Calculated properties

We ran r2SCAN on La2ZnGa10 (space group I4/mmm) and found that its wavelength of the reflectance dip is 440 nm and its dip reflectivity R_dip is 63 %.

We ran r2SCAN+rVV10 on Cs2RbAg2Br7 (space group I4/mmm, No. 139) and found that its wavelength of the reflectance dip is 470 nm and its dip reflectivity R_dip is 1 %.

When Rb2Na(O2)4 (space group C2/m) is calculated with r2SCAN, the wavelength of the reflectance dip is 730 nm and the dip reflectivity R_dip is 1 %.

We ran r2SCAN on MoCo2Zn (space group P4/mmm, No. 123) and found that its wavelength of the reflectance dip is 500 nm and its dip reflectivity R_dip is 53 %.